Computed values

zinc blende gallium monoarsenide, Sn_Ga-As_Ga associate, charge 0, spin 1/2, about Cs symmetry, nucleus: As with 3 Ga at 2.43 to 2.45 Å and 1 As at 2.51 Å, 2.51 Å from the atom with the most spin, mean of 2 alike | r2SCAN on HSE06 geometries | ⁷⁵As NQCC 48.4 MHz | Voronoi spin population of the atom 0.098 electrons